When gaseous Ru(Me-amd)2 (name: bis(N,N'-dimethylacetamidinato)ruthenium) is calculated with ωB97X-D3(BJ), the r(Ru-N) (center to ligand) is 2.062 Å, the smallest ∠(N–Ru–N) is 64 degrees and the ∠(N–Ru–N)_max is 180 degrees.
When gaseous Ru(tBu-dad)⁻ (doublet, anion of: (1,4-di-tert-butyl-1,4-diazabutadiene)ruthenium) is calculated with ωB97X-D3(BJ), the r(Ru-N) (center to ligand) is 1.935 Å and the θ(N–Ru–N) is 83 degrees.
When gaseous Ru(triaz)3 (triaz: 1,3-diisopropyltriazenido) is calculated with PBE0-D3(BJ), the central-atom-to-ligand Ru-N distance is 2.051 Å, the IAO charge on the central Ru is 0.94 e and the QTAIM atomic charge q(Ru) at the central atom is 1.43 e.